Calculated properties

[r2SCAN] Y6Ag5Ga (space group Cmmm): wavelength at the reflectance minimum = 420 nm, dip reflectance = 33 %
[r2SCAN] Y2MgAg2 (space group P4/mbm, no. 127): electric field gradient (EFG) Vzz at silver nuclei = 7.17 ×10²¹ V/m², quadrupole asymmetry parameter for silver = 0.12
[r2SCAN+rVV10] DySbI6 (space group C2, no. 5): cell volume per atom = 42 A^3/atom
[r2SCAN+rVV10 shifted to the HSE06 gap] ordered In0.5GaAl0.5Se3 (space group C2/c, no. 15): calculated optical absorption onset relative to Eg = 0.17 eV, direct absorption onset at α = 10 μm⁻¹ = 2.34 eV, absorption coefficient at 589 nm from direct transitions = 7.1 per μm, ideal solar cell efficiency for a 0.5 μm thick absorber with direct absorption only = 27.6 %
[r2SCAN with spin–orbit coupling] RbCN3O6 (space group P21/c): spin splitting of the valence band = 0.00 meV, valence-band spin-splitting coefficient α = 0.00 eV Å, conduction-band spin splitting Δc = 0.00 meV, conduction-band spin-splitting constant α = 0.00 eV Å
[r2SCAN] Ni3Cu (space group Pmmn, no. 59): Ni 3d PDOS per atom integrated over occupied states = 8.8, centroid of the occupied Ni 3d PDOS (EF = 0) = -2.07 eV, Cu 3d PDOS per atom integrated over occupied states = 9.7, centroid of the occupied Cu 3d PDOS (EF = 0) = -3.04 eV
[r2SCAN] Y2Sc3Ir2 (space group C2/m, no. 12): avg. Bader charge (Y) = 1.36 e, avg. Bader charge (Sc) = 1.09 e, avg. Bader charge (Ir) = -3.00 e
[r2SCAN] La2Ni8As (space group Amm2, no. 38): product of resistivity and electron mean free path along the least favourable axis = 61.1 ×10⁻¹⁶ Ω m²
[r2SCAN] ordered Fe3Ga0.2Al0.8 (space group P4/mmm, no. 123): avg. Bader charge (Fe) = -0.36 e, avg. Bader charge (Ga) = -0.10 e, avg. Bader charge (Al) = 1.39 e
[r2SCAN] Hf2Sn (space group Pnma): product of resistivity and electron mean free path along the least favourable axis = 35.4 ×10⁻¹⁶ Ω m²
[r2SCAN] Tl2AgF7 (space group Cmmm, no. 65): shortest Tl–F distance = 2.14 angstrom, shortest Ag–F distance = 2.79 angstrom
[HSE06] RbNaCeCl6 (space group P-31c): calculated energy gap = 3.3 eV
[HSE06] Sr5Cr3O12F (space group P6_3, no. 173): calculated direct band gap = 2.37 eV
[r2SCAN+rVV10 shifted to the HSE06 gap] NpP2O6F2 (space group C2/m, no. 12): n∞ = 1.64, high-frequency dielectric constant ε∞ = 2.70, refractive index at a wavelength of 589 nm = 1.66, double refraction at long wavelengths = 0.082, Δn at 589 nm = 0.091, V-number = 49
[r2SCAN+U] NiPtCrO6 (space group P-31c, no. 163): Ni 3d PDOS per atom integrated over occupied states = 8.1, centroid of the occupied Ni 3d PDOS (EF = 0) = -3.10 eV, Pt 5d PDOS per atom integrated over occupied states = 7.3, centroid of the occupied Pt 5d PDOS (EF = 0) = -4.68 eV, Cr 3d PDOS per atom integrated over occupied states = 3.9, centroid of the occupied Cr 3d PDOS (EF = 0) = -3.32 eV
[HSE06] AgTcH2F8 (space group P-1, no. 2): calculated energy gap = 1.7 eV
[r2SCAN+U] TlFe(CO3)2 (space group R-3, no. 148): electron effective mass mn* (density of states) = 15 m_0, CB effective density of states at 300 K = 1.4e+21 per cm³, E(next same-spin CB) − E(lowest CB) = 0.02 eV, effective hole mass = 4.2 m_0, mdh* = 7.4 m_0, effective density of states in the valence band at 300 K = 5.1e+20 per cm³
[HSE06] RbSO2F (space group P21/m): calculated direct band gap = 5.80 eV, calculated Eg (with SOC) = 5.80 eV
[r2SCAN] MnRu3Al2 (space group Cmmm, no. 65): magnetic moment per atom = 0.4 μ_B/atom
[r2SCAN] Ni2Pt5Ge (space group Pbam, no. 55): Ge 4p PDOS per atom integrated over occupied states = 2.8, centroid of the occupied Ge 4p PDOS (EF = 0) = -5.44 eV
[r2SCAN] HgCo2S4 (space group Fd-3m, no. 227): energy above the convex hull = 21 meV/atom, cohesive energy = 3.52 eV per atom, crystallographic density Dx = 6.20 g cm⁻³, formation energy with SOC = -0.428 eV per atom
[r2SCAN] Al4CO4 (space group Cmc2_1, no. 36): bulk modulus B0 = 138 GPa
[r2SCAN] Zr3NiS (space group Pnma, no. 62): electric field gradient (EFG) Vzz at nickel nuclei = -6.07 ×10²¹ V/m², quadrupole asymmetry parameter for nickel = 0.48, Ni NQCC (absolute value) = 23.8 MHz, highest zero-field quadrupole resonance frequency of the Ni nuclei = 12.3 MHz, electric field gradient (EFG) Vzz at sulfur nuclei = -2.07 ×10²¹ V/m², quadrupole asymmetry parameter for sulfur = 0.90
[r2SCAN] NiZn8Ga2 (space group C2/m): product of resistivity and electron mean free path along the least favourable axis = 21.1 ×10⁻¹⁶ Ω m²